First-principles data

compound	space group	system	method	calculated band gap [eV]
Sc3TaNb2C6(010)	C2/m	14.3 Å film	vdW-DF2	0.00
HfFeIrGa(110)	F-43m	4.3 Å film	HSE03	0.00